## dissociation of adsorbed SiH₃CH₃ into adsorbed SiH₂CH₃ and adsorbed H on Ni-terminated δ-Ni₂Si(100), axes ordered b < a < c, at a PF₃ precoverage of 2.9 nm⁻², in-plane cell area 1.05 nm²
harmonic transition-state theory on rev-vdW-DF2 results
remark: this method missed its lab check on clean surfaces' barriers; it may split as it lands; the layer rearranges into a higher form than its reference, and a lower one may exist
200 °C forward rate constant, log10(k/s⁻¹): 10.8
300 °C forward rate constant, log10(k/s⁻¹): 11.2
400 °C forward rate constant, log10(k/s⁻¹): 11.6

## breakdown of Al(CH₃)₂F already adsorbed on Al/Co-terminated CoAl(110) into Al(CH₃)F* and CH₃*
harmonic transition-state theory on RPBE//rev-vdW-DF2 results
200 °C forward rate constant, log10(k/s⁻¹): 8.4
300 °C forward rate constant, log10(k/s⁻¹): 9.1
400 °C forward rate constant, log10(k/s⁻¹): 9.5
log10 kb (s⁻¹ per site, unit coverages) at 300 °C: 3.9
log10 of the reaction probability per incident gas molecule at 300 °C: -4.7

## reaction Sc(Me-amd)3* → Sc(CH3NC(CH3)NCH2)(Me-amd)2* + H* on Al/Sc-terminated Al3Sc(111) precovered with 2.5 CH3CH(CH2)CH3 per nm², 2.03 nm² cell, Me-amd: N,N'-dimethylacetamidinate
harmonic transition-state theory on rev-vdW-DF2 results
remark: this method missed its lab check on clean surfaces' barriers; may be too fast, as any rise to the separated fragments isn't counted
200 °C forward rate constant, log10(k/s⁻¹): 5.3
300 °C forward rate constant, log10(k/s⁻¹): 6.7
400 °C forward rate constant, log10(k/s⁻¹): 7.7
log10 γ (reaction probability per gas-phase collision with the surface, no blocking by the layer, 300 °C): -2.2

## CH₃OH* dissociation to CH₃O* + H* on C₆H₆/Mo(110) with 1.7 C₆H₆ species/nm², in-plane cell area 1.75 nm²
harmonic transition-state theory on rev-vdW-DF2 results
remark: this method missed its lab check on clean surfaces' barriers
200 °C forward rate constant, log10(k/s⁻¹): 11.2
300 °C forward rate constant, log10(k/s⁻¹): 11.4
400 °C forward rate constant, log10(k/s⁻¹): 11.6
log10 kb (s⁻¹ per site, unit coverages) at 300 °C: -2.3

## dissociation of adsorbed Ir(CH₂CHCH₂)(CO)₃ into adsorbed Ir(CH₂CHCH)(CO)₃ and H on Ir(111)
harmonic transition-state theory on optB88-vdW//rev-vdW-DF2 results
remark: the same calculation in rev-vdW-DF2 missed its lab check on barriers; a bond is so stretched that an adsorbate may be little more than its pieces; a ligand is bound by another atom than usual; the barrier may be far too high, as the path may not begin at the reactant's lowest pose; it probably has a faster way to split
200 °C forward rate constant, log10(k/s⁻¹): 6.6
300 °C forward rate constant, log10(k/s⁻¹): 7.8
400 °C forward rate constant, log10(k/s⁻¹): 8.6

## the reaction AlClI* → AlI* + Cl* on Al-terminated Ni2Al3(10-11)
harmonic transition-state theory on RPBE//rev-vdW-DF2 results
200 °C forward rate constant, log10(k/s⁻¹): 9.3
300 °C forward rate constant, log10(k/s⁻¹): 9.8
400 °C forward rate constant, log10(k/s⁻¹): 10.1
log10 kb (s⁻¹ per site, unit coverages) at 300 °C: 5.2

## TaBr₅(ads) → TaBr₄(ads) + Br(ads) on Al-terminated Al₃Ta(110), CH₃CH(CH₂)CH₃-precovered at 3.6 nm⁻², in-plane cell area 1.4 nm²
harmonic transition-state theory on r2SCAN+rVV10//rev-vdW-DF2 results
remark: the same calculation in rev-vdW-DF2 missed its lab check on clean surfaces' barriers; the layer rearranges into a higher form than its reference, and a lower one may exist; may be too fast, as any rise to the separated fragments isn't counted
200 °C forward rate constant, log10(k/s⁻¹): 7.8
300 °C forward rate constant, log10(k/s⁻¹): 8.7
400 °C forward rate constant, log10(k/s⁻¹): 9.3

## the reaction Zr(CH3O)(MeCp)* → Zr(CH3O)* + (MeCp)* on Al-terminated D023-ZrAl3(110)
harmonic transition-state theory on rev-vdW-DF2 results
remark: this method missed its lab check on barriers; DFT didn't follow the whole path; the saddle is mainly another motion than the bond's breaking
200 °C forward rate constant, log10(k/s⁻¹): -5.5
300 °C forward rate constant, log10(k/s⁻¹): -2.0
400 °C forward rate constant, log10(k/s⁻¹): 0.5
log10 kb (s⁻¹ per site, unit coverages) at 300 °C: 7.9

## the reaction CoCp(CO)2* → Co(CO)2* + (Cp)* on Si-terminated CoSi2(111) precovered with 8.1 H per nm², 1.49 nm² cell
harmonic transition-state theory on optB88-vdW//rev-vdW-DF2 results
remark: the same calculation in rev-vdW-DF2 missed its lab check on clean surfaces' barriers; the layer has a lower arrangement that the search missed; DFT didn't follow the whole path; may be too fast, as any rise to the separated fragments isn't counted
200 °C forward rate constant, log10(k/s⁻¹): 5.9
300 °C forward rate constant, log10(k/s⁻¹): 7.2
400 °C forward rate constant, log10(k/s⁻¹): 8.0
log10 γ (reaction probability per gas-phase collision with the surface, no blocking by the layer, 300 °C): 0.0

## SiBr₂Cl* → SiBrCl* + Br* on the Mo/Si-terminated (110) surface of tetragonal MoSi₂
harmonic transition-state theory on rev-vdW-DF2 results
remark: this method missed its lab check on barriers
200 °C forward rate constant, log10(k/s⁻¹): 10.0
300 °C forward rate constant, log10(k/s⁻¹): 10.4
400 °C forward rate constant, log10(k/s⁻¹): 10.8
log10 kb (s⁻¹ per site, unit coverages) at 300 °C: 9.9

## reaction H2O* + O* → 2 OH* on Al/Cu-terminated θ-CuAl2(101)
harmonic transition-state theory on rev-vdW-DF2 results
remark: this method missed its lab check on barriers
log10 k_fwd (s⁻¹ per site, unit coverages) at 200 °C: 11.6
log10 k_fwd (s⁻¹ per site, unit coverages) at 300 °C: 11.6
log10 k_fwd (s⁻¹ per site, unit coverages) at 400 °C: 11.7
log10 kb (s⁻¹ per site, unit coverages) at 300 °C: 10.0

## reaction RuF₅* + Zn* → RuF₄* + ZnF* on Ru(0001) precovered with 15.7 Zn per nm², in-plane cell area 1.02 nm²
harmonic transition-state theory on r2SCAN+rVV10//rev-vdW-DF2 results
remark: the same calculation in rev-vdW-DF2 missed its lab check on clean surfaces' barriers; an adsorbed state may be short-lived; it may split as it lands; the barrier may be too low, as DFT didn't follow the whole path; no saddle, as the path falls straight to the products; may be too fast, as any rise to the separated fragments isn't counted
log10 k_fwd (s⁻¹ per site, unit coverages) at 200 °C: 13.0
log10 k_fwd (s⁻¹ per site, unit coverages) at 300 °C: 13.1
log10 k_fwd (s⁻¹ per site, unit coverages) at 400 °C: 13.1

## the reaction SiHCl3* → SiHCl2* + Cl* on Si-terminated MnP-type RhSi(011) (axes b < a < c) precovered with 3.8 CH2CHCH2 per nm², 1.58 nm² cell
harmonic transition-state theory on r2SCAN+rVV10//rev-vdW-DF2 results
remark: the same calculation in rev-vdW-DF2 missed its lab check on clean surfaces' barriers; the layer has a lower arrangement that the search missed; the layer rearranges into a higher form than its reference, and a lower one may exist; the saddle is mainly another motion than the bond's breaking; may be too fast, as any rise to the separated fragments isn't counted; further bonds break past the saddle
200 °C forward rate constant, log10(k/s⁻¹): 6.2
300 °C forward rate constant, log10(k/s⁻¹): 7.2
400 °C forward rate constant, log10(k/s⁻¹): 7.9

## reaction SiCl* + H* → HCl* + Si* on Si/Ti-terminated Ti5Si3(0001)
harmonic transition-state theory on rev-vdW-DF2 results
remark: this method missed its lab check on barriers; the program warned about an electronic state; only an estimate, as no saddle converged
log10 k_fwd (s⁻¹ per site, unit coverages) at 200 °C: -11.2
log10 k_fwd (s⁻¹ per site, unit coverages) at 300 °C: -7.0
log10 k_fwd (s⁻¹ per site, unit coverages) at 400 °C: -4.0
log10 kb (s⁻¹ per site, unit coverages) at 300 °C: 11.8

## reaction CO* → C* + O* on Si-terminated TaSi₂(101̄2) precovered with 15.7 Si per nm², in-plane cell area 1.53 nm²
harmonic transition-state theory on rev-vdW-DF2 results
remark: this method missed its lab check on clean surfaces' barriers; an adsorbed state may be short-lived; the layer has a lower arrangement that the search missed; the saddle has no imaginary mode on a rigid slab; the surface itself rearranges; the layer is metastable
200 °C forward rate constant, log10(k/s⁻¹): 5.4
300 °C forward rate constant, log10(k/s⁻¹): 6.6
400 °C forward rate constant, log10(k/s⁻¹): 7.4

## CoH(PF₃)₄* dissociation to Co(PF₃)₄* and H* on the Co/Si-terminated CoSi(100) surface at a preadsorbed P coverage of 5.1 nm⁻², in-plane cell area 1.56 nm²
harmonic transition-state theory on r2SCAN+rVV10//rev-vdW-DF2 results
remark: the same calculation in rev-vdW-DF2 missed its lab check on clean surfaces' barriers; the slab's lower magnetic state isn't used
200 °C forward rate constant, log10(k/s⁻¹): 2.0
300 °C forward rate constant, log10(k/s⁻¹): 3.9
400 °C forward rate constant, log10(k/s⁻¹): 5.2
log10 of the reaction probability per incident gas molecule at 300 °C: -8.8

## H₂O* → OH* + H* on EtCp-precovered Rh(111) (1.9 EtCp/nm²), in-plane cell area 1.57 nm²
harmonic transition-state theory on RPBE//rev-vdW-DF2 results
200 °C forward rate constant, log10(k/s⁻¹): 2.1
300 °C forward rate constant, log10(k/s⁻¹): 3.7
400 °C forward rate constant, log10(k/s⁻¹): 4.8
log10 kb (s⁻¹ per site, unit coverages) at 300 °C: 7.4
log10 γ (reaction probability per gas-phase collision with the surface, no blocking by the layer, 300 °C): -10.0

## the reaction SiF3CH3* → CH3* + SiF3* on Ni/Si-terminated NiSi(010) (axes b < a < c)
harmonic transition-state theory on optB88-vdW//rev-vdW-DF2 results
remark: the same calculation in rev-vdW-DF2 missed its lab check on barriers; only an estimate, as no saddle converged
200 °C forward rate constant, log10(k/s⁻¹): 0.2
300 °C forward rate constant, log10(k/s⁻¹): 2.1
400 °C forward rate constant, log10(k/s⁻¹): 3.4
log10 kb (s⁻¹ per site, unit coverages) at 300 °C: -2.2
log10 of the reaction probability per incident gas molecule at 300 °C: -10.5

## reaction Ti(HCl)CpNCl* → TiCpNCl* + HCl* on N/Ti-terminated TiN(100)
harmonic transition-state theory on r2SCAN+rVV10//rev-vdW-DF2 results
remark: the same calculation in rev-vdW-DF2 missed its lab check on barriers; no saddle was found on the path; a reactant or product has no intact minimum
200 °C forward rate constant, log10(k/s⁻¹): 10.6
300 °C forward rate constant, log10(k/s⁻¹): 11.3
400 °C forward rate constant, log10(k/s⁻¹): 11.7

## NH₂* → NH* + H* on Al/Cu-terminated η2-CuAl(001) (axes b < c < a)
harmonic transition-state theory on RPBE//rev-vdW-DF2 results
200 °C forward rate constant, log10(k/s⁻¹): -1.7
300 °C forward rate constant, log10(k/s⁻¹): 1.0
400 °C forward rate constant, log10(k/s⁻¹): 2.8
log10 kb (s⁻¹ per site, unit coverages) at 300 °C: 5.8

## reaction HfH(cyclo[CCHCHCHCH])CpCl* → Hf(cyclo[CCHCHCHCH])CpCl* + H* on Hf/N-terminated HfN(100)
harmonic transition-state theory on optB88-vdW//rev-vdW-DF2 results
remark: the same calculation in rev-vdW-DF2 missed its lab check on barriers
200 °C forward rate constant, log10(k/s⁻¹): 5.5
300 °C forward rate constant, log10(k/s⁻¹): 6.9
400 °C forward rate constant, log10(k/s⁻¹): 7.9
log10 kb (s⁻¹ per site, unit coverages) at 300 °C: 9.9

## the reaction Ru(dmbd)(CO)3* → Ru(CH3C(CH2)C(CH2)CH2)(CO)3* + H* on Al-terminated RuAl(100) precovered with 6.2 CH3 per nm², 1.61 nm² cell, dmbd: 2,3-dimethylbutadiene
harmonic transition-state theory on optB88-vdW//rev-vdW-DF2 results
remark: the same calculation in rev-vdW-DF2 missed its lab check on clean surfaces' barriers; the barrier may be too high, as the path starts above the reactants' lowest state; may be too fast, as any rise to the separated fragments isn't counted
200 °C forward rate constant, log10(k/s⁻¹): -10.8
300 °C forward rate constant, log10(k/s⁻¹): -7.2
400 °C forward rate constant, log10(k/s⁻¹): -4.6
log10 γ (reaction probability per gas-phase collision with the surface, no blocking by the layer, 300 °C): -18.3

## SiICH₃* → CH₃* + SiI* on TiSi₂(021) (C49, Si-term., a < c < b)
harmonic transition-state theory on rev-vdW-DF2 results
remark: this method missed its lab check on barriers
200 °C forward rate constant, log10(k/s⁻¹): -0.1
300 °C forward rate constant, log10(k/s⁻¹): 2.2
400 °C forward rate constant, log10(k/s⁻¹): 3.8
log10 kb (s⁻¹ per site, unit coverages) at 300 °C: -1.8

## the reaction Si3H8* → SiH3SiH2SiH2* + H* on Si-terminated HfSi(210) (axes b < c < a)
harmonic transition-state theory on optB88-vdW//rev-vdW-DF2 results
remark: the same calculation in rev-vdW-DF2 missed its lab check on barriers; an adsorbate has partly split
200 °C forward rate constant, log10(k/s⁻¹): 10.8
300 °C forward rate constant, log10(k/s⁻¹): 11.3
400 °C forward rate constant, log10(k/s⁻¹): 11.6
log10 kb (s⁻¹ per site, unit coverages) at 300 °C: 9.1